At the PBEsol (partly with r²SCAN force constants) + T-matrix and Boltzmann transport level, a Se-on-N substitution in β-Si3N4 (N 2c site on the threefold axis, -1 charge state, free-carrier scattering neglected, directionally averaged) (remark: the same calculation in r2SCAN missed its lab check on dopants that give free carriers; the defect's scattering is probably a little low; may not be converged in the phonon mesh; rough, as it's largely extrapolated to long waves; this method makes the pure crystal's conductivity far too high) shows a 300 K lattice thermal conductivity at a defect density of 1E21 cm-3 of 22.0 W/(m K).
According to r²SCAN + T-matrix and Boltzmann transport, Ga on C's site in 3C-SiC in F-43m (charge +1, 2 unpaired electrons, no free-carrier scattering) (remark: this method missed its lab check on dopants that give free carriers; the defect's scattering is probably a little low; leaves out scattering by the defect's spin or reorientation; may not be converged in the phonon mesh; rough, as its electronic state depends on the k-points) has a lattice thermal conductivity at 300 K for a defect concentration of 1 × 10¹⁷ cm⁻³ of 498 W/(m K), a lattice thermal conductivity (LTC) with 1 × 10^18 defects/cm^3 at T = 300 K of 458 W/(m K), a kL (300 K, defect conc. 1e19 cm⁻³) of 336 W/(m K) and a κL at 300 K with 1 × 10²⁰ defects/cm³ of 165 W/(m K).
According to HSE06 (partly with r²SCAN force constants) + T-matrix and Boltzmann transport, a Mo-on-In substitution in wurtzite InN in P63mc, hexagonal (defect charge +3, conc. 1E20 cm-3, w/o free-carrier scattering, directional avg.) (remark: the same calculation in r2SCAN missed its lab check on dopants that give free carriers; the defect's scattering is probably a little low; the change in the bonds probably reaches beyond the atoms calculated; from a small supercell, whose images affect the defect strongly) has a lattice thermal conductivity at 300 K with defect scattering from force-constant changes only of 55.7 W/(m K).
At the PBEsol (partly with r²SCAN force constants) + T-matrix and Boltzmann transport level, As on O's site in ZnInGaO4 in R3m (ordered model, (1 Ga + 3 Zn)-coordinated O site, charge -1, no free-carrier scattering, 1e20 defects/cm³, averaged over directions) (remark: the same calculation in r2SCAN missed its lab check on dopants that give free carriers; the defect's scattering is probably a little low; the change in the bonds probably reaches beyond the atoms calculated; the real, disordered material conducts heat much less well) shows a lattice contribution to thermal conductivity at 300 K including boundary scattering with Lb = 20 nm of 4.36 W/(m K), a lattice contribution to thermal conductivity at 300 K including boundary scattering with Lb = 100 nm of 6.80 W/(m K) and a lattice contribution to thermal conductivity at 300 K including boundary scattering with Lb = 1000 nm of 10.8 W/(m K).
At the PBEsol (partly with r²SCAN force constants) + T-matrix and Boltzmann transport level, interstitial Fe in AlSb in F-43m (charge +1, 3 unpaired electrons, no free-carrier scattering) (remark: the same calculation in r2SCAN missed its lab check on dopants that give free carriers; the defect's scattering is probably a little low; leaves out scattering by the defect's spin or reorientation; sensitive to a small gap between the defect's levels) shows a lattice thermal conductivity at 300 K for a defect concentration of 1 × 10¹⁷ cm⁻³ of 40.7 W/(m K), a lattice thermal conductivity (LTC) with 1 × 10^18 defects/cm^3 at T = 300 K of 40.2 W/(m K), a kL (300 K, defect conc. 1e19 cm⁻³) of 36.1 W/(m K), a κL at 300 K with 1 × 10²⁰ defects/cm³ of 22.5 W/(m K) and a 300 K lattice thermal conductivity at a defect density of 1E21 cm-3 of 9.21 W/(m K).
According to r²SCAN + T-matrix and Boltzmann transport, a Cl-on-P substitution in cubic InP in F-43m, cubic (neutral, Cl relaxed off-center, resembling a vacancy-interstitial pair) (remark: this method missed its lab check; rough, as it's largely extrapolated to long waves; rough, as an atom is too loosely held to be harmonic) has a 300 K lattice thermal conductivity at a defect density of 1E21 cm-3 of 4.67 W/(m K).
According to PBEsol (partly with r²SCAN force constants) + T-matrix and Boltzmann transport, a Ti-on-Al substitution in 2H-AlN (q = -1, S = 2/2, n_def = 1×10²⁰ cm⁻³, without phonon–carrier scattering, orientational average) (remark: the same calculation in r2SCAN missed its lab check on dopants that give free carriers; the defect's scattering is probably a little low; leaves out scattering by the defect's spin or reorientation) has a lattice thermal conductivity at 300 K with defect scattering from force-constant changes only of 169 W/(m K).
According to HSE06 (partly with r²SCAN force constants) + T-matrix and Boltzmann transport, Mo on In's site in bixbyite In2O3 in Ia-3 (C2-symmetric In site, charge +2, 1 unpaired electron, no free-carrier scattering, 1e20 defects/cm³) (remark: the same calculation in r2SCAN missed its lab check on dopants that give free carriers; the defect's scattering is probably a little low; leaves out scattering by the defect's spin or reorientation) has a lattice thermal conductivity at 300 K with defect scattering from force-constant changes only of 11.4 W/(m K).